Calculated properties

Crystal & Case & Theory & Remark & ¹⁷O quadrupole coupling constant (C_Q) [MHz] \\
\hline
underdense amorphous InGaZnO$_{4}$ of density 5.24 g/cm³ & O atom (bonded to 2 Ga and 1 Zn; 2.99 Å from the defect) at interstitial H (charge +1; as a hydroxyl; nearest metals In at 2.4 Å, In at 2.6 Å, Ga at 2.9 Å, Ga at 3.0 Å and Zn at 3.2 Å) & LAK on r²SCAN geometries & such values missed their lab check; a learned potential made the glass & 4.97 \\